transfer of one H atom from adsorbed cyclo[CH2CHCHCHCHCH] to the Ir(111) surface to leave adsorbed C6H6 by harmonic transition-state theory on RPBE//rev-vdW-DF2 → log10(k1/s⁻¹), forward step, T = 200 °C 8.1, log10(k1/s⁻¹), forward step, T = 300 °C 9.0, log10(k1/s⁻¹), forward step, T = 400 °C 9.6, 300 °C reverse rate constant per site at unit coverages, log10(k/s⁻¹) 5.1